Calculated properties

We ran HSE06 on W substituting for Nb in NbCo4Ni (F-43m) (1 in 4) and found that its density of states N(E) averaged over approximately EF ± 0.4 eV is 0.402 states/eV per atom, its electron spin polarization in an energy window around EF is -34.79 %, its net μ_spin per cell is 26.94 Bohr magnetons and its largest single-site spin moment (m_max) is 2.076 Bohr magnetons. When Li12As2BiP (Imm2) is calculated with PBEsol, the theoretical density is 2.972 g/cc, the avg. NN distance rNN is 2.542 Å, the a-axis lattice constant is 4.406 Å, the lattice constant b is 15.70 Å, the lattice constant c is 7.642 Å and the average distance between Bi and its 11 nearest neighbours is 2.815 Å.